DFT results

Formula, Case, Method, Remark, Result
TiSi2O6 in the amorphous state, "reaction Si-O + NH3 → Si-NH2 + H-O of one molecule with one Si-O bond, single typical site, bond length 1.6 Å, target Si coordination: 4 O, leaving O coordination: 1 Si and 2 Ti, angles to the bond at O: 100°, 151°", r²SCAN on r²SCAN+rVV10 geometries, "barely checked against measurements; a learned potential made the glass; other bonds change too; probably about 0.2 eV too low, to judge by coupled cluster on molecules; the search is unsure in glasses with a metal; the attacked bond doesn't fully break; includes a lasting rearrangement of the glass", transition-state energy (relative to the free gas and the empty glass) 2.05 eV
α-aluminum(III) oxide, "Pt interstitial (Pt_i), net spin moment: 1 μB for charge +1, 0 μB for charge 0", HISS, "one vibration describes it poorly; such barriers missed their lab check, and real ones can be far lower", Marcus capture barrier (hole capture at charge 0) 0.82 eV